Calculated properties

We ran GGA-PBEsol on CdHgZnS<sub>3</sub> (Imm2, #44) and found that its ΔH<sub>f</sub> is -0.52 eV atom⁻¹.

We ran r2SCAN meta-GGA on ordered Hf<sub>0.25</sub>Ti<sub>0.75</sub>Si (P2<sub>1</sub>/m, #11) (30% unlike-species pairs, P21/m ordering) and found that its ΔH<sub>f</sub> is -0.80 eV atom⁻¹.

We ran r2SCAN+D3(BJ) on ScNbSe<sub>2</sub>Te<sub>2</sub> (P-6m2, #187) and found that its ΔH<sub>f</sub> is -0.90 eV atom⁻¹.

When Hf<sub>4</sub>TaN<sub>5</sub> (I4/mmm, #139) is calculated with PET-MAD-S 1.6 (machine-learned potential), the ΔH<sub>f</sub> is -1.73 eV atom⁻¹.